Simulation summary

ScZrTa<sub>2</sub>N<sub>4</sub> in P-3m1, (01-11)-oriented surface / DFT (r2SCAN) / work function φ 3.01 eV